Calculated properties

Compound; Method; Energy change on exchange with a surface atom [eV]
isolated molybdenum adatom on the (100) surface of copper subjected to 3% tensile biaxial strain; r2SCAN+rVV10; -0.605